DFT results

[r2SCAN meta-GGA] ordered Al0.5Ga0.5As [P3m1, #156]: highest zone-centre vibration of the computed cell = 359.9 cm⁻¹
[DFT (PBE)] ordered ZnSe0.75S0.25 [P-43m, #215]: highest zone-centre vibration of the computed cell = 268.9 cm⁻¹, energy of mixing from ZnS and ZnSe in the F-43m structure = 7.343 meV/atom
[DFT (PBEsol)] B1 ClRb: highest zone-centre vibration of the computed cell = 123.5 cm⁻¹
[PBE+D3(BJ)] Al2As2In2PSb [Pmm2, #25]: highest zone-centre vibration of the computed cell = 377.5 cm⁻¹